First-principles data

According to SevenNet-l3i5 (machine-learned potential), CSi₃O₈ in C2/m (remark: doubtful: it relaxed to a cell whose proportions differ from the given one's by over 8%) has an atomic volume of 7.6 Å^3/atom.